DFT results

methylated amorphous SiO2 (a model of SiOCH), with 2.8 Si-CH3 and 1.4 OH per nm², reaction PhSH → SPh* + H* (by S-H scission, opening one of the surface's Si-O bonds; PhSH = benzenethiol), 1.45 nm² cell; optB88-vdW//r²SCAN+rVV10 (remark: r2SCAN+rVV10 missed its lab check on barriers; one patch of a glass that a learned potential made; the saddle may be that of another motion; the slab may have a lower form); activation barrier relative to the adsorbed state 2.24 eV; transition-state level, with the zero of energy at the separated reactants 1.22 eV
Si(111):H (one H per top-layer Si), reaction Si-H* + BCl3 → Si-BCl2* + HCl (ligand exchange on a hydrogen-ended surface), computational cell spanning 1.15 nm^2; HSE06-D3(BJ)//r²SCAN+rVV10 with a ωB97M-V cluster correction (remark: not checked against measurements); activation energy Ea measured from the adsorbed state 1.87 eV; energy of the activated complex with the isolated reactants taken as zero 1.56 eV; reverse activation energy relative to the adsorbed products 1.16 eV; maximum rise in energy from any state to a later one on the full reaction and desorption profile 1.87 eV